First-principles data

Calculations on an ordered monolayer of the thiol C7H8S (R-SH → RS* + ½ H2, R = benzyl) on bare Cu(111) (3.64 molecules per nm², 1 per cell) with optB88-vdW on rev-vdW-DF2 geometries (remark: not checked against measurements; without the metal adatoms that real thiolates bind) yield a reaction energy per molecule (from the uncoated surface and the gas, negative if favourable) of -1.68 eV.

Calculations on an ordered monolayer of the thiol C11H24S (R-SH → RS* + H*, R = undecyl, H* on a surface anion) on bare α-Al2O3(0001) (2.56 molecules per nm², 1 per cell) with r2SCAN+rVV10 on rev-vdW-DF2 geometries (remark: not checked against measurements) yield a reaction energy per molecule (from the uncoated surface and the gas, negative if favourable) of -2.43 eV.

With rev-vdW-DF2, we obtain for an ordered monolayer of the alcohol C18H38O (R-OH → RO* + H*, R = octadecyl, H* on a surface anion) on bare monoclinic HfO2(-111) substrate (grafting density 2.29 molecules/nm², 1 per simulation cell) (remark: not checked against measurements) a reaction energy per molecule (from the uncoated surface and the gas, negative if favourable) of -3.01 eV and a reaction energy per area (from the uncoated surface and the gas, negative if favourable) of -6.9 eV/nm².

With rev-vdW-DF2, we obtain for an ordered monolayer of the thiol C10H5F17S (R-SH → RS* + H*, R = 1H,1H,2H,2H-perfluorodecyl, H* on a surface anion) on clean Cu2O(111) surface (grafting density 1.61 molecules/nm², 1 per simulation cell) (remark: not checked against measurements; a non-stoichiometric surface may be more stable; includes a rearrangement of the surface) a reaction energy per molecule (from the uncoated surface and the gas, negative if favourable) of -2.55 eV and a reaction energy per area (from the uncoated surface and the gas, negative if favourable) of -4.1 eV/nm².

With r2SCAN+rVV10 on rev-vdW-DF2 geometries, we obtain for an ordered monolayer of the silanetriol C12H28O3Si (O-H* + R-Si(OH)3 → O-Si(OH)2R* + H2O, R = dodecyl) on α-quartz SiO2(0001) with 9.7 geminal silanols per nm² (3.25 molecules per nm², 2 per cell) (remark: not checked against measurements; the silanes aren't cross-linked) a reaction energy per molecule (from the uncoated surface and the gas, negative if favourable) of -1.27 eV.

Calculations on an ordered monolayer of the sulfonic acid C8H18O3S (R-SO3H → RSO3* + ½ H2, R = octyl) on bare Ru(0001) (3.17 molecules per nm², 1 per cell) with optB88-vdW on rev-vdW-DF2 geometries (remark: not checked against measurements) yield a reaction energy per molecule (from the uncoated surface and the gas, negative if favourable) of -2.56 eV.

With rev-vdW-DF2, we obtain for an ordered monolayer of the phosphonic acid C8H19O3P (R-PO(OH)2 → RPO3* + H2, R = octyl) on clean TiN(100) surface (grafting density 3.74 molecules/nm², 1 per simulation cell) (remark: not checked against measurements) a reaction energy per molecule (from the uncoated surface and the gas, negative if favourable) of -3.26 eV, a reaction energy per area (from the uncoated surface and the gas, negative if favourable) of -12.2 eV/nm² and a work function of the uncoated surface of 3.20 eV.

With optB88-vdW on rev-vdW-DF2 geometries, we obtain for an ordered monolayer of the thiol C12H26S (R-SH → RS* + ½ H2, R = dodecyl) on clean Au(111) (grafting density 3.92 molecules/nm², 2 per simulation cell) (remark: not checked against measurements; without the metal adatoms that real thiolates bind; without the herringbone reconstruction) a reaction energy per molecule (from the uncoated surface and the gas, negative if favourable) of -1.84 eV.

Calculations on an ordered monolayer of the thiol C6H6S (R-SH → RS* + ½ H2, R = phenyl) on clean W(110) (grafting density 3.54 molecules/nm², 1 per simulation cell) with r2SCAN+rVV10 on rev-vdW-DF2 geometries (remark: not checked against measurements) yield a reaction energy per molecule (from the uncoated surface and the gas, negative if favourable) of -2.97 eV and a work function of the uncoated surface of 5.01 eV.

Calculations on an ordered monolayer of the thiol C4H10S (R-SH → RS* + ½ H2, R = butyl) on clean Mo(110) (grafting density 3.58 molecules/nm², 1 per simulation cell) with optB88-vdW on rev-vdW-DF2 geometries (remark: not checked against measurements) yield a reaction energy per molecule (from the uncoated surface and the gas, negative if favourable) of -2.84 eV.

With r2SCAN+rVV10 on rev-vdW-DF2 geometries, we obtain for an ordered monolayer of the carboxylic acid C5H10O2 (R-COOH → RCOO* + H*, R = butyl, H* on a surface anion) on clean TiO2 anatase (101) (grafting density 5.17 molecules/nm², 2 per simulation cell) (remark: not checked against measurements; protons moved, so the layer isn't quite the equation's product) a reaction energy per molecule (from the uncoated surface and the gas, negative if favourable) of -1.63 eV.

Calculations on an ordered monolayer of the amine C10H6F17N (R-NH2 → RNH2*, R = 1H,1H,2H,2H-perfluorodecyl) on bare monoclinic WO3(001) substrate (grafting density 3.69 molecules/nm², 2 per simulation cell) with rev-vdW-DF2 (remark: not checked against measurements) yield a reaction energy per molecule (from the uncoated surface and the gas, negative if favourable) of -2.20 eV and a reaction energy per area (from the uncoated surface and the gas, negative if favourable) of -8.1 eV/nm².

With BEEF-vdW on rev-vdW-DF2 geometries, we obtain for an ordered monolayer of the phosphonic acid C8H19O3P (R-PO(OH)2 → RPO3H* + ½ H2, R = octyl) on bare Ta(110) (3.72 molecules per nm², 2 per cell) (remark: not checked against measurements) a reaction energy per molecule (from the uncoated surface and the gas, negative if favourable) of -3.08 eV and a work function of the uncoated surface of 5.00 eV.

Calculations on an ordered monolayer of the alkyne C12H5F17 (Si-H* + R-C≡CH → Si-CH=CHR*, R = 1H,1H,2H,2H-perfluorodecyl) on Si(100)-(2×1):H with one H per dimer Si (grafting density 2.26 molecules/nm², 2 per simulation cell) with rev-vdW-DF2 (remark: not checked against measurements) yield a reaction energy per molecule (from the uncoated surface and the gas, negative if favourable) of -2.71 eV and a reaction energy per area (from the uncoated surface and the gas, negative if favourable) of -6.1 eV/nm².

Calculations on an ordered monolayer of the carboxylic acid C19H38O2 (R-COOH → RCOO* + ½ H2, R = octadecyl) on bare Ir(111) (3.93 molecules per nm², 1 per cell) with BEEF-vdW on rev-vdW-DF2 geometries (remark: not checked against measurements; a thicker slab probably binds a little more strongly) yield a reaction energy per molecule (from the uncoated surface and the gas, negative if favourable) of -1.72 eV.

Calculations on an ordered monolayer of the phosphonic acid C4H11O3P (R-PO(OH)2 → RPO3H* + H*, R = butyl, H* on a surface anion) on bare wurtzite ZnO(10-10) (grafting density 3.98 molecules/nm², 2 per simulation cell) with rev-vdW-DF2 (remark: not checked against measurements; a proton has passed between the heads, so the equation gives their average form) yield a reaction energy per molecule (from the uncoated surface and the gas, negative if favourable) of -3.15 eV and a reaction energy per area (from the uncoated surface and the gas, negative if favourable) of -12.5 eV/nm².